Simulation summary

Within r2SCAN, InZn5Sr6 in Cmmm, orthorhombic is found to have a reflectance (450 nm) of 64 %, a reflectance (550 nm) of 63 %, a reflectance (633 nm) of 62 % and a reflectance (650 nm) of 62 %.
Within r2SCAN, Al9Co3Sc2 in Cmcm, orthorhombic is found to have a reflectance (450 nm) of 53 %, a reflectance (550 nm) of 52 %, a reflectance (633 nm) of 52 % and a reflectance (650 nm) of 52 %.
Within r2SCAN, Sn4Cu4Zr3 in I-42m, tetragonal is found to have a reflectance (450 nm) of 45 %, a reflectance (550 nm) of 46 %, a reflectance (633 nm) of 51 % and a reflectance (650 nm) of 52 %.
Within r2SCAN, NbRhGa in P-62m is found to have a reflectance (450 nm) of 53 %, a reflectance (550 nm) of 58 %, a reflectance (633 nm) of 58 % and a reflectance (650 nm) of 58 %.
Sn4Zn4Sr3 in Immm, orthorhombic was studied in r2SCAN, where its reflectance (450 nm) equals 54 %, its reflectance (550 nm) equals 56 %, its reflectance (633 nm) equals 53 % and its reflectance (650 nm) equals 51 %.
iron tetraboride (FeB4) in Immm, orthorhombic was studied in r2SCAN, where its reflectance (450 nm) equals 40 %, its reflectance (550 nm) equals 34 %, its reflectance (633 nm) equals 38 % and its reflectance (650 nm) equals 38 %.
Within r2SCAN, Pt3YSi in I4mm, tetragonal is found to have a reflectance (450 nm) of 55 %, a reflectance (550 nm) of 52 %, a reflectance (633 nm) of 55 % and a reflectance (650 nm) of 56 %.
A-site-ordered perovskite Fe4Cu3CaO12 in Im-3, cubic was studied in r²SCAN+U, where its reflectance (450 nm) equals 28 %, its reflectance (550 nm) equals 25 %, its reflectance (633 nm) equals 29 % and its reflectance (650 nm) equals 29 %.